Computed values

Within r²SCAN+rVV10, P63/mmc Lu(10-11) on Im-3m W(110) is found to have a work of separation (WoS) of 3.77 J/m2, a d<sub>min</sub> (film–substrate) of 2.84 Å and a contact potential across the interface of -1.50 eV.
Within r²SCAN+rVV10, Ir(001) on ZnF<sub>2</sub>(110) (remark: this method failed a lab check: a work of adhesion's change between two substrates) is found to have an interfacial cleavage energy of 0.880 J/m2, a W<sub>ad</sub> (capped at 2γ_metal) of 0.878 J/m2 and an equilibrium wetting angle θ<sub>eq</sub> of 139 °.
Al(100) grown on Cu<sub>2</sub>CdGeTe<sub>4</sub>(001) was studied in r²SCAN+rVV10 (remark: this method failed a lab check: work of separation), where its work of separation (WoS) equals 0.955 J/m2.
Within r²SCAN+rVV10, Fm-3m ZrO2(110) on R-3m RbDyO2(10-14), fit 2 is found to have a work of separation (WoS) of 1.66 J/m2, a d<sub>min</sub> (film–substrate) of 2.10 Å and an interface dipole potential step ΔV of 2.38 eV.
Si<sub>2</sub>N<sub>2</sub>O(110) grown on TeO<sub>3</sub>(01-12) was studied in r²SCAN+rVV10, where its work of separation (WoS) equals 2.68 J/m2, its d<sub>min</sub> (film–substrate) equals 1.44 Å and its interface dipole potential step ΔV equals -2.75 eV.
Within r²SCAN+rVV10, Na(110) grown on Ni<sub>2</sub>Ge(101), coincidence cell 3 is found to have a work of separation (WoS) of 1.45 J/m2, a d<sub>min</sub> (film–substrate) of 2.81 Å and a contact potential across the interface of -2.01 eV.
Within r²SCAN+rVV10, I4/mcm CuAl2(211) on Fm-3m YSb(100) is found to have a work of separation (WoS) of 1.30 J/m2, a d<sub>min</sub> (film–substrate) of 2.57 Å and a contact potential across the interface of 0.149 eV.
ZrH<sub>2</sub>(101) grown on Al(110), coincidence cell 2 was studied in r²SCAN+rVV10, where its work of separation (WoS) equals 1.97 J/m2, its d<sub>min</sub> (film–substrate) equals 1.97 Å and its contact potential across the interface equals -0.382 eV.
Within r²SCAN+rVV10, R-3c Al2O3(01-12) on Fm-3m Na2S(111), fit 2 is found to have a work of separation (WoS) of 0.474 J/m2, a d<sub>min</sub> (film–substrate) of 2.29 Å and an interface dipole potential step ΔV of 1.61 eV.
Within r²SCAN+rVV10, WS<sub>2</sub>(0001) grown on NaInSe<sub>2</sub>(01-12), coincidence cell 2 is found to have a work of separation (WoS) of 0.195 J/m2, a d<sub>min</sub> (film–substrate) of 3.39 Å and an interface dipole potential step ΔV of 0.0846 eV.
Ag(110) grown on NdScO<sub>3</sub>(001) was studied in r²SCAN+rVV10 (remark: this method failed a lab check: work of separation), where its work of separation (WoS) equals 0.992 J/m2.
Ti<sub>2</sub>AlN(0001) grown on VP(10-10) was studied in r²SCAN+rVV10, where its work of separation (WoS) equals 3.90 J/m2, its d<sub>min</sub> (film–substrate) equals 2.27 Å and its contact potential across the interface equals 0.0205 eV.
Within r²SCAN+rVV10, Im-3m Li(110) on Fd-3m La2Zr2O7(110) (remark: this method failed a lab check: work of separation) is found to have a work of separation (WoS) of 1.04 J/m2.
Within r²SCAN+rVV10, Na(110) grown on Ni<sub>3</sub>C(11-23) is found to have a work of separation (WoS) of 1.66 J/m2, a d<sub>min</sub> (film–substrate) of 2.49 Å and a contact potential across the interface of -2.47 eV.
δ-NbN(100) grown on c-BN(100) was studied in r²SCAN+rVV10 (remark: this method failed a lab check: work of separation), where its work of separation (WoS) equals 2.81 J/m2.
Within r²SCAN+rVV10, YNi<sub>2</sub>(100) grown on Mo<sub>2</sub>C(111), coincidence cell 2 is found to have a work of separation (WoS) of 3.94 J/m2, a d<sub>min</sub> (film–substrate) of 1.89 Å and a contact potential across the interface of -0.00676 eV.
Within r²SCAN+rVV10, Pd<sub>2</sub>Si(11-21) grown on InAs(110) (remark: this method failed a lab check: work of separation) is found to have a work of separation (WoS) of 1.27 J/m2.
NaI(100) grown on ZnSe<sub>2</sub>(100) was studied in r²SCAN+rVV10, where its work of separation (WoS) equals 0.397 J/m2, its d<sub>min</sub> (film–substrate) equals 2.96 Å and its interface dipole potential step ΔV equals -0.314 eV.
Within r²SCAN+rVV10, SiGe(110) grown on Si(100), coincidence cell 4 is found to have a work of separation (WoS) of 2.26 J/m2, a d<sub>min</sub> (film–substrate) of 2.34 Å and an interface dipole potential step ΔV of -0.0882 eV.
AlInAs<sub>2</sub>(100) [zincblende (110)] grown on Sb<sub>2</sub>Se<sub>3</sub>(100) was studied in r²SCAN+rVV10, where its work of separation (WoS) equals 0.724 J/m2, its d<sub>min</sub> (film–substrate) equals 2.45 Å and its interface dipole potential step ΔV equals 0.120 eV.
Within r²SCAN+rVV10, NdPO<sub>4</sub>(010) grown on CaF<sub>2</sub>(110), coincidence cell 2 is found to have a work of separation (WoS) of 0.651 J/m2, a d<sub>min</sub> (film–substrate) of 2.28 Å and an interface dipole potential step ΔV of 1.16 eV.
Within r²SCAN+rVV10, Cmcm SnSe(010) on R-3m Bi2Te2S(0001) is found to have a work of separation (WoS) of 0.317 J/m2, a d<sub>min</sub> (film–substrate) of 3.48 Å and an interface dipole potential step ΔV of 0.0165 eV.
Within r²SCAN+rVV10, BaCu2O2 (100)/LiCoO2 (0001) is found to have a work of separation (WoS) of 1.56 J/m2, a d<sub>min</sub> (film–substrate) of 1.79 Å and an interface dipole potential step ΔV of 1.34 eV.
Within r²SCAN+rVV10, LaZn<sub>5</sub>(0001) grown on Ta(110) is found to have a work of separation (WoS) of 3.80 J/m2, a d<sub>min</sub> (film–substrate) of 2.60 Å and a contact potential across the interface of -0.301 eV.
Within r²SCAN+rVV10, Ge<sub>3</sub>N<sub>4</sub>(10-10) grown on InGaP<sub>2</sub>(100) [zincblende (110)] is found to have a work of separation (WoS) of 2.40 J/m2, a d<sub>min</sub> (film–substrate) of 1.68 Å and an interface dipole potential step ΔV of -0.404 eV.
Within r²SCAN+rVV10, P-42m AgIn5Se8(001) on I-42d AgGaS2(101) is found to have a work of separation (WoS) of 0.415 J/m2, a d<sub>min</sub> (film–substrate) of 2.45 Å and an interface dipole potential step ΔV of -0.435 eV.
BaZrN<sub>2</sub>(001) grown on NiF<sub>2</sub>(100) was studied in r²SCAN+rVV10, where its work of separation (WoS) equals 0.598 J/m2, its d<sub>min</sub> (film–substrate) equals 2.71 Å and its interface dipole potential step ΔV equals -2.59 eV.
Yb<sub>3</sub>Si<sub>5</sub>(10-10) grown on Ge<sub>4</sub>As<sub>2</sub>Te<sub>7</sub>(0001) was studied in r²SCAN+rVV10 (remark: this method failed a lab check: work of separation), where its work of separation (WoS) equals 0.896 J/m2.
hexagonal C(0001) grown on CaSe(100), coincidence cell 2 was studied in r²SCAN+rVV10 (remark: this method failed a lab check: work of separation), where its work of separation (WoS) equals 0.265 J/m2.
Within r²SCAN+rVV10, I-42d CuBSe2(101) on Fd-3m Si(110), fit 2 is found to have a work of separation (WoS) of 1.64 J/m2, a d<sub>min</sub> (film–substrate) of 2.28 Å and an interface dipole potential step ΔV of -0.457 eV.
Within r²SCAN+rVV10, Immm Li2PdO2(001) on C2/m Ga2O3(100) is found to have a work of separation (WoS) of 1.17 J/m2, a d<sub>min</sub> (film–substrate) of 1.86 Å and an interface dipole potential step ΔV of -1.11 eV.
Ba<sub>3</sub>P<sub>14</sub>(010) grown on TiS<sub>3</sub>(001) was studied in r²SCAN+rVV10, where its work of separation (WoS) equals 0.232 J/m2, its d<sub>min</sub> (film–substrate) equals 3.32 Å and its interface dipole potential step ΔV equals 0.515 eV.